Simulation summary

## Bi4GeSnTe8, freestanding sheet
DFT-HSE06 results
ionization energy: 5.29 eV

## GeSSe2Sn3Te, freestanding sheet, on the lattice of Pb3GeSSe2Te
DFT-HSE06 results
remark: doubtful
ionization energy: 4.89 eV

## SnPtS2Se2, sheet
DFT-r2SCAN results
ionization energy: 5.78 eV

## SeSn2Te3, freestanding sheet
DFT-r2SCAN results
remark: doubtful
ionization energy: 5.35 eV

## HfSe4Zr, freestanding sheet, +2.4% uniaxial strain in its plane, at right angles to a shortest lattice vector
DFT-PBEsol results
ionization energy: 5.51 eV

## Al2As3Bi2Br3, freestanding sheet
DFT (LDA) results
remark: doubtful
ionization energy: 5.23 eV

## MoSTe, freestanding sheet, +3% biaxial strain in its plane
HSE06@PBE results
remark: doubtful
ionization energy: 4.50 eV

## SnSe, sheet, -1% biaxial strain in its plane
HSE03 results
remark: doubtful: the k-points may have missed a band edge, or a crossing of bands
ionization energy: 4.20 eV

## Hf4PtS8TeSe, sheet, +1.5% biaxial strain in its plane
DFT-PBE results
ionization energy: 5.26 eV

## HfSSe, sheet
DFT-PBEsol results
ionization energy: 5.70 eV

## Bi2Sb4Se6Te3, freestanding sheet, -1.2% biaxial strain in its plane
PBE+D3(BJ) results
ionization energy: 5.52 eV

## tin disulfide (SnS2), freestanding sheet
DFT-PBE results
ionization energy: 6.82 eV

## MoS3Se3W2, freestanding sheet, +2.4% uniaxial strain in its plane, at right angles to a shortest lattice vector, other dimensions held
DFT-PBE results
remark: doubtful
ionization energy: 5.35 eV

## Hf3S8Ti, freestanding sheet, +2% biaxial strain in its plane
DFT-PBEsol results
ionization energy: 6.30 eV

## S3SeW2, freestanding sheet, +1.5% uniaxial strain along a shortest lattice vector, other dimensions held
PBE0@PBE results
remark: doubtful
ionization energy: 5.96 eV

## Hf3S5Te, freestanding sheet
BLYP results
ionization energy: 5.63 eV

## BiAsS3, sheet, on the lattice of BiSbS3
TPSS results
ionization energy: 6.02 eV

## GaIn3SSe3, freestanding sheet, -1.5% biaxial strain in its plane
DFT-HSE06 results
remark: doubtful
ionization energy: 6.51 eV

## GaIn3S4, freestanding sheet
PBE+D3 results
remark: doubtful
ionization energy: 6.36 eV

## HfS4Zr, freestanding sheet
MS2 results
ionization energy: 6.75 eV

## MoS4W, freestanding sheet, +1.5% biaxial strain in its plane
HSE06@PBE results
ionization energy: 6.00 eV

## SnMgO2, sheet
DFT-r2SCAN results
remark: doubtful
ionization energy: 3.72 eV

## manganese(II) bromide (MnBr2), freestanding sheet
DFT-HSE06 results
remark: not the ground state
ionization energy: 7.27 eV

## HZO (HfZrO4), freestanding sheet, +2% uniaxial strain in its plane, at right angles to a shortest lattice vector, other dimensions held
HSE06@PBE results
ionization energy: 8.95 eV